DFT results

At the r2SCAN+rVV10 level, rhombohedral Zr4GeTe5 (space group R-3m, rhombohedral) shows a density ρ of 6.56 g/cm3, an E_hull (compound itself excluded from the hull) of 100 meV/atom, an E_coh of 5.00 eV atom⁻¹ and a total density of states (TDOS) at EF of 0.50 per eV per atom.
At the ensemble Monte Carlo (on r2SCAN's valleys corrected by HSE06) level, monoclinic Cu2CdSiTeSe3 (space group Cm, monoclinic) shows a percentage fall in electron velocity from its maximum on doubling the field of 15 %, a peak drift velocity vp of electrons of 1.40 10⁷ cm/s, a field strength at which the electron drift velocity rises to 90% of its maximum of 11 kV/cm, a Monte Carlo electron mobility along the field of 1500 cm² V⁻¹ s⁻¹, an average energy per electron in an electric field of 100 kV/cm of 0.756 eV and a mean electron velocity over the first 50 nm of travel (E = 100 kV/cm) of 3.35 10⁷ cm/s.
At the r2SCAN+rVV10, from the Fermi surface level, InSn2S4 (space group R-3m) shows a mean intraband plasma frequency of 2.85 eV.
At the r2SCAN+rVV10, without spin-orbit coupling, over all directions level, CaPb3Te4 (space group R-3m) shows an electron effective mass m* of 0.27 m₀.
At the HSE06 level, orthorhombic BaLuCuS3 (space group Cmcm, orthorhombic) shows a calculated smallest direct band-gap energy Eg,dir of 2.32 eV and a calculated band gap with SOC of 2.07 eV.
According to r2SCAN+U, monoclinic Li4Ni3Mn5O16 (space group P2/m, monoclinic) has a bulk modulus B of 137 GPa.
According to r2SCAN+rVV10, NaCl-type thallium monoiodide has a shear modulus G of 7 GPa and a Young's modulus of 18 GPa.
At the r2SCANh level, ZrSn(BO3)2 (space group R-3) shows an E_form of -2.6 eV atom⁻¹.